1. unsupported (110) nanosheet comprising 8 cationic layers of m-ZrO2 (P21/c), double-sided H2O adsorption, 2 per side per 39 Å² cell: LDA on r2SCAN+rVV10 geometries (remark: the same calculation in r2SCAN+rVV10 missed its lab check) γ_surf (mean of both faces, relative to the crystal and free H2O at 0 K) 0.0 J/m2, average adsorption energy E_ads per H2O molecule, referenced to the clean slab (negative if favourable) -1.838 eV